DFT results

When Be (P63/mmc) (10 GPa) is calculated with r2SCAN meta-GGA, the out-of-plane (c-axis) ρλ product is 25.04 10⁻¹⁶ Ω m².
We ran DFT (PBEsol) on φ-AgIn2 (I4/mcm) (+1% equibiaxial strain in (001), other strain components zero) and found that its out-of-plane (c-axis) ρλ product is 9.688 10⁻¹⁶ Ω m² and its mean in-plane stress (negative in compression) is 1.483 GPa.